Computed values

| compound | space group | functional | Fermi-level density of states [per eV per atom] |
|---|---|---|---|
| Fe3Co | P4/nmm | r2SCAN | 0.45 |
| LaOsGeSi | P21/m | r2SCAN | 0.37 |
| ScMnCu4 | F-43m | r2SCAN | 0.57 |
| LaAgAl3 | I4mm | r2SCAN | 0.26 |
| Ni3Pd | I4/mmm | r2SCAN | 1.25 |
| Ce4OS6 | P63mc | r2SCAN | 1.32 |
| TaFeB3 | Cmcm | r2SCAN | 0.29 |
| Mg3Pt5 | Pbam | r2SCAN | 0.48 |
| Au2InAlSe4 | I-4 | r2SCAN+rVV10 | 0.003 |
| LaNi2In2 | C2/m | r2SCAN | 0.56 |
| Ca2Ru2C3 | P21/c | r2SCAN | 0.31 |
| DyNiSb2 | P4/nmm | r2SCAN | 0.55 |